Calculated properties

LaAuO [P4/nmm] / SevenNet-l3i5+D3(BJ) (machine-learned potential) / energy of formation -2.18 eV per atom
Ca2Ga2Al2Se7S [Pm] / DFT-r2SCAN / energy of formation -1.26 eV per atom
BaCa2Sr3F6 [C2/m] / DFT-HSE06 / energy of formation -2.88 eV per atom
scandium orthoaluminate [P21/m] / DFT-PBEsol / energy of formation -3.33 eV per atom
Sc2Co2MnFeGe4 [C222] / DFT-HSE06 (remark: not the ground state) / energy of formation -0.45 eV per atom
ZrRuRhGa [F-43m] / SCAN (remark: doubtful: it includes the strain energy of another functional's geometry) / energy of formation -0.85 eV per atom
CuGa7 [Fm-3m] / DFT-HSE06 / energy of formation 0.06 eV per atom
Mg6CdO7 [R-3m] / WC / energy of formation -2.70 eV per atom
ZrNbSe2Te2 [P2/m] / rev-vdW-DF2 / energy of formation -0.93 eV per atom
ZnWN2 [P63mc] / rev-vdW-DF2 / energy of formation -0.45 eV per atom
In3AlP3Sb [R3m] / DFT-PBEsol / energy of formation -0.16 eV per atom
MgLi2TiSe4 [I-4] / DFT-HSE06 / energy of formation -1.31 eV per atom
BaCu2P4 [I4/mmm] / BEEF-vdW / energy of formation -0.43 eV per atom
Ag5BrI4 [I4/mmm] / PET-MAD-S 1.6 (machine-learned potential) / energy of formation -0.41 eV per atom
CaCd3O4 [Pm-3m] / DFT-r2SCAN / energy of formation -1.76 eV per atom
Li2CdSnTe4 [I-42m] / DFT-HSE06 / energy of formation -0.68 eV per atom